{"formula": "Heusler Co2MnSb", "case": "at 1.5 GPa", "xc": "HSE06", "lowest zone-centre optic mode frequency (negative when imaginary) [cm^-1]": 197.9}
{"formula": "rhombohedral Ga4Al3As3Sb4", "sg": "No. 160", "case": "cell parameters taken from Ga4Al3P3Sb4", "xc": "PET-OMAD-S (machine-learned potential)", "lowest zone-centre optic mode frequency (negative when imaginary) [cm^-1]": 27.76}
{"formula": "Cu3Sn", "sg": "I4/mmm", "xc": "PET-MAD-S 1.6 (machine-learned potential)", "lowest zone-centre optic mode frequency (negative when imaginary) [cm^-1]": 99.37}
{"formula": "BaLa", "sg": "Cmmm", "xc": "PBEsol", "lowest zone-centre optic mode frequency (negative when imaginary) [cm^-1]": -34.07}
{"formula": "orthorhombic Pb3O4", "sg": "No. 55", "case": "+0.75% (100) biaxial strain", "xc": "PBEsol", "lowest zone-centre optic mode frequency (negative when imaginary) [cm^-1]": 30.01, "average high-frequency dielectric constant": 6.854, "long-wavelength refractive index n_∞ averaged over polarisation directions": 2.618, "expt.": "unstrained Pb3O4 (minium): refractive index = 2.42 (at 589 nm, single listed value)"}
{"formula": "tetragonal ordered MnIn0.5Ga0.5", "sg": "No. 123", "case": "cell parameters taken from Ti2InGa", "xc": "HSE06", "lowest zone-centre optic mode frequency (negative when imaginary) [cm^-1]": 80.68}
{"formula": "trigonal CuAu2NiIn", "sg": "No. 156", "case": "cell parameters taken from CuAu2AgIn", "xc": "SevenNet-0 (machine-learned potential)", "lowest zone-centre optic mode frequency (negative when imaginary) [cm^-1]": 25.50}
{"formula": "tetragonal ordered Sr0.25Ca0.75S", "sg": "No. 123", "case": "+0.75% strain applied along the [110] axis", "xc": "PET-OMat-S (machine-learned potential)", "lowest zone-centre optic mode frequency (negative when imaginary) [cm^-1]": 73.53}
{"formula": "cubic Ra2ZrSnO6", "sg": "No. 225", "xc": "r2SCAN", "lowest zone-centre optic mode frequency (negative when imaginary) [cm^-1]": 96.93, "average high-frequency dielectric constant": 4.378, "long-wavelength refractive index n_∞ averaged over polarisation directions": 2.092, "birefringence Δn (n_e − n_o)": 0.000}
{"formula": "tetragonal Ti2Rh", "sg": "No. 139", "case": "-3% strain applied along the [001] axis", "xc": "rev-vdW-DF2", "lowest zone-centre optic mode frequency (negative when imaginary) [cm^-1]": 174.9}
{"formula": "tetragonal MgTi2Mo", "sg": "No. 123", "xc": "PBEsol", "lowest zone-centre optic mode frequency (negative when imaginary) [cm^-1]": 128.8, "phonon contribution to the basal-plane electrical resistivity at 300 K [μΩ-cm]": 52.56, "c-axis ρ_e-ph at 300 K [μΩ-cm]": 54.55, "λ_e-ph": 0.724, "electron mean free path at 300 K [nm]": 2.931}
{"formula": "orthorhombic Cu2GeS3", "sg": "No. 44", "case": "+2.4% strain applied along the [001] axis", "xc": "PBEsol", "lowest zone-centre optic mode frequency (negative when imaginary) [cm^-1]": 69.53}
{"formula": "orthorhombic ordered Ba0.5Sr0.5AuGaSn2", "sg": "No. 38", "xc": "HSE06", "lowest zone-centre optic mode frequency (negative when imaginary) [cm^-1]": 47.18}
{"formula": "tetragonal MgZr2Rh", "sg": "No. 99", "case": "at 1.5 GPa", "xc": "PBEsol", "lowest zone-centre optic mode frequency (negative when imaginary) [cm^-1]": 130.5}
{"formula": "FrCsAgScCl6", "sg": "F-43m", "xc": "r2SCAN", "lowest zone-centre optic mode frequency (negative when imaginary) [cm^-1]": 45.77, "average high-frequency dielectric constant": 3.265, "long-wavelength refractive index n_∞ averaged over polarisation directions": 1.807, "birefringence Δn (n_e − n_o)": 0.000}
{"formula": "rhombohedral Mo3Co3Al2", "sg": "No. 155", "case": "at 4 GPa", "xc": "EAM (force field)", "lowest zone-centre optic mode frequency (negative when imaginary) [cm^-1]": 85.18}